[derived from AMSET without the carriers' screening of phonons (r2SCAN's bands fitted to HSE06's, with spin-orbit coupling), and from the phonons' Boltzmann equation (r2SCAN+rVV10)] SbS2 in No. 4: figure of merit zT at 600 K and optimal electron doping, with κl scaled from its 300 K value = 0.777